At the r²SCAN level, La2LuYO6 (P21/c) shows a net magnetization of 0.00 Bohr magnetons per atom.
According to optB86b-vdW, rhombohedral bismuth(III) iodide (No. 148) has a net magnetization of 0.00 Bohr magnetons per atom.
At the r²SCAN level, K2ZrF6 (Pmn21) shows a net magnetization of 0.00 Bohr magnetons per atom.
At the r²SCAN+rVV10 level, cubic Au2ScY (No. 225) shows a net magnetization of 0.00 Bohr magnetons per atom.
At the r²SCAN level, trigonal Ga3PtRh (No. 156) shows a net magnetization of 0.00 Bohr magnetons per atom.
According to r²SCAN, Na2PbHg3Cl12 (C2/m) has a net magnetization of 0.00 Bohr magnetons per atom.
According to GGA-PBE, Heusler Rh2CuSn (Fm-3m) has a net magnetization of 0.00 Bohr magnetons per atom.
At the HSE06+D3 level, beta-sodium azide shows a net magnetization of 0.00 Bohr magnetons per atom.
At the r²SCAN level, tetragonal RhNdSi3 (No. 107) (remark: 4f moments left out) shows a net magnetization of 0.00 Bohr magnetons per atom.
According to GGA-PBE, cubic SnNi4Lu (No. 216) has a net magnetization of 0.00 Bohr magnetons per atom.
At the r²SCAN level, hexagonal Al6ThHo (No. 187) (remark: 4f moments left out) shows a net magnetization of 0.00 Bohr magnetons per atom.
According to r²SCAN, hexagonal Ir3Ho5 (No. 193) (remark: 4f moments left out) has a net magnetization of 0.00 Bohr magnetons per atom.
According to r²SCAN, KSrBi2O6 (P21/m) has a net magnetization of 0.00 Bohr magnetons per atom.
According to r²SCAN, orthorhombic CuHfSi (No. 62) has a net magnetization of 0.00 Bohr magnetons per atom.
According to r²SCAN, rhombohedral NpYO4 (No. 166) has a net magnetization of 0.00 Bohr magnetons per atom.
At the r²SCAN level, ThZrO4 (R-3m) shows a net magnetization of 0.00 Bohr magnetons per atom.